| Formula | Symmetry | Functional | Volume [Å³ per atom] |
|---|---|---|---|
| Ca₄O₃ | P4/nmm, #129 | r2SCAN meta-GGA | 18.4 |
| SrNbVO₆ | P4/mmm, #123 | r2SCAN meta-GGA | 12.7 |
| Sr₂ZnI₆ | P2₁/c, #14 | r2SCAN meta-GGA | 47.7 |
| LiNi2Fe2ScO4(BO3)2 | Pbam | r2SCAN+U | 9.7 |
| CrTc₂O₂F₇ | C2/c, #15 | HSE06 hybrid DFT | 13.3 |
| Fe₃(PO₄)(OH)₆·3H₂O | C2, #5 | r2SCAN+U+rVV10 | 8.8 |
| Ti₂Mo₃Al₅ | C2/m, #12 | r2SCAN meta-GGA | 15.3 |
| HoTi2Al | Cmmm | r2SCAN meta-GGA | 20.6 |